Calculated properties

When NiRh2Zn [P4/mmm] is calculated with DFT (r2SCAN), the Re εr at 633 nm wavelength is -13 and the absorptive part ε2 of the complex permittivity for 633 nm light is 20. We ran DFT (r2SCAN) on Sc4Bi2O [I4/mmm] and found that its Re εr at 633 nm wavelength is 4.1 and its absorptive part ε2 of the complex permittivity for 633 nm light is 8.2. When CaAu2Zn3 [C2/m] is calculated with DFT (r2SCAN), the Re εr at 633 nm wavelength is -16 and the absorptive part ε2 of the complex permittivity for 633 nm light is 13. When CaNiRuGa2 [I-4m2] is calculated with DFT (r2SCAN), the Re εr at 633 nm wavelength is -4.9 and the absorptive part ε2 of the complex permittivity for 633 nm light is 18. When Sr2PdCu4Si3 [P-4m2] is calculated with DFT (r2SCAN), the Re εr at 633 nm wavelength is -5.8 and the absorptive part ε2 of the complex permittivity for 633 nm light is 12. When TiMo8 [I4/mmm] is calculated with DFT (r2SCAN), the Re εr at 633 nm wavelength is -0.13 and the absorptive part ε2 of the complex permittivity for 633 nm light is 28. When Zr2BiP [R3m] is calculated with DFT (r2SCAN), the Re εr at 633 nm wavelength is 6.8 and the absorptive part ε2 of the complex permittivity for 633 nm light is 22. When La2IrPd3In2 [P3m1] is calculated with DFT (r2SCAN), the Re εr at 633 nm wavelength is -4.2 and the absorptive part ε2 of the complex permittivity for 633 nm light is 12. We ran DFT (r2SCAN) on Mg2Hf2Rh3 [R-3m] and found that its Re εr at 633 nm wavelength is 2.3 and its absorptive part ε2 of the complex permittivity for 633 nm light is 18. When Hf5Ni2Pt [Ibam] is calculated with DFT (r2SCAN), the Re εr at 633 nm wavelength is -3.1 and the absorptive part ε2 of the complex permittivity for 633 nm light is 22. When Pt2ZnAl [P4/mmm] is calculated with DFT (r2SCAN), the Re εr at 633 nm wavelength is -4.2 and the absorptive part ε2 of the complex permittivity for 633 nm light is 9.2. We ran DFT (r2SCAN) on ScZnGaSi [Pmmm] and found that its Re εr at 633 nm wavelength is -4.4 and its absorptive part ε2 of the complex permittivity for 633 nm light is 36. We ran DFT (r2SCAN) on ScHf2NbC4 [P2/m] and found that its Re εr at 633 nm wavelength is 4.2 and its absorptive part ε2 of the complex permittivity for 633 nm light is 16. We ran DFT (r2SCAN) on BaAg3In2 [P6/mmm] and found that its Re εr at 633 nm wavelength is -12 and its absorptive part ε2 of the complex permittivity for 633 nm light is 19. When Ba2Ca6Pt [Fm-3m] is calculated with DFT (r2SCAN), the Re εr at 633 nm wavelength is -5.5 and the absorptive part ε2 of the complex permittivity for 633 nm light is 9.1. We ran r2SCAN+rVV10 on In12Bi3Sb [P4/mmm] and found that its Re εr at 633 nm wavelength is -31 and its absorptive part ε2 of the complex permittivity for 633 nm light is 21. When Nb2Ru3Zn [Cmmm] is calculated with DFT (r2SCAN), the Re εr at 633 nm wavelength is 23 and the absorptive part ε2 of the complex permittivity for 633 nm light is 33. When Ca2Mg [I4/mmm] is calculated with DFT (r2SCAN), the Re εr at 633 nm wavelength is -9.3 and the absorptive part ε2 of the complex permittivity for 633 nm light is 4.5. When Sr2Ni3Si2 [Pmma] is calculated with DFT (r2SCAN), the Re εr at 633 nm wavelength is -4.1 and the absorptive part ε2 of the complex permittivity for 633 nm light is 13. When Sr2Rh5Sn4 [Fmmm] is calculated with DFT (r2SCAN), the Re εr at 633 nm wavelength is -2.5 and the absorptive part ε2 of the complex permittivity for 633 nm light is 13. When Sc5HfRh6 [Cmmm] is calculated with DFT (r2SCAN), the Re εr at 633 nm wavelength is -4.8 and the absorptive part ε2 of the complex permittivity for 633 nm light is 11. When Ca3AuGe3 [C2/m] is calculated with DFT (r2SCAN), the Re εr at 633 nm wavelength is 12 and the absorptive part ε2 of the complex permittivity for 633 nm light is 13. We ran DFT (r2SCAN) on LaSc2Cu9 [P63/mmc] and found that its Re εr at 633 nm wavelength is -9.6 and its absorptive part ε2 of the complex permittivity for 633 nm light is 12. We ran DFT (r2SCAN) on orthorhombic chrome carbide and found that its Re εr at 633 nm wavelength is 8.3 and its absorptive part ε2 of the complex permittivity for 633 nm light is 30.